Calculations on Re (0001) on LiNbO3 (11−20) with r2SCAN+rVV10 with HSE06 band edges yield an electron barrier of 1.24 eV.
Calculations on Fe (110) on V2C (111) with r2SCAN+rVV10 yield a work of separation of 4.02 J/m², a work of adhesion (at most twice the metal's surface energy) of 4.02 J/m², a contact angle of 65.5 degrees and a spacing of 0.947 Å.
Calculations on F-43m ZnSe (110) contacted by Pm-3m TbHg (100), fit 2 with r2SCAN+rVV10 with HSE06 band edges (remark: this method failed a lab check: a barrier's change between two metals on one substrate; 4f levels left out) yield an electron barrier of 0.453 eV and a hole barrier of 1.89 eV.
With r2SCAN+rVV10, we obtain for P42/mnm V8N(110) on Fd-3m Ge(110), fit 2 a shortest distance across of 2.37 Å and an interface dipole of -0.653 eV.
Calculations on Mo on InGaAs2(110) with r2SCAN with HSE06 band edges (remark: this method failed a lab check: a barrier's change between two contacts on one III–V crystal; this method failed a lab check: a barrier's change between two nitrides or other such compounds on Si or Ge) yield an electron barrier of -0.216 eV and a hole barrier of 0.735 eV.
Calculations on the Al0.1875Ga0.8125N/In0.0625Ga0.9375N heterojunction, strained to Al0.1875Ga0.8125N (0001) with HSE06 + spin-orbit coupling (remark: this method failed a lab check: barrier for holes) yield a hole barrier from the first layer into the second of -0.228 eV.
Calculations on C4 Ti3 V1 in R-3m, rhombohedral (partner: MgO(001)) with r2SCAN meta-GGA yield a work of adhesion to MgO(001) by r2SCAN of 1.77 J/m², a wetting ratio with MgO(001) by r2SCAN of 0.56 and an energy of the interface with MgO(001) by r2SCAN of 0.91 J/m².
Calculations on the In0.125Ga0.875As/In0.125Al0.625Ga0.25As heterojunction, strained to In0.125Ga0.875As (001) with HSE06 + spin-orbit coupling yield an electron barrier from the first layer into the second of 0.543 eV, a hole barrier from the first layer into the second of 0.340 eV, a calculated first layer's gap of 1.05 eV and a calculated second layer's gap of 1.93 eV.